## rhombohedral BaH4Ti (space group R-3m), (11-20) face, thickness t = 5.2 Å
HSE12s results
remark: doubtful
theoretical bandgap energy: 0.22 eV